PBE run on orthorhombic Sc2Pt (Pnma) finished: theoretical band gap = 0.00 eV
PBE run on tetragonal CuBiOTe (P4/nmm) finished: formation energy = -0.56 eV per atom